Computed values

ordered ZnS0.5Se0.25Te0.25 (space group Pm, monoclinic), -0.8% uniaxial strain parallel to [100]
functional: GGA-PBEsol
remark: doubtful
static relative permittivity: 10

MgPbSn4Se6 (space group P2/m, monoclinic), [001], [010] shear strain component = +2.4%
functional: GGA-PBEsol
lowest optical phonon frequency at Γ (imaginary shown as negative): 20.59 cm^-1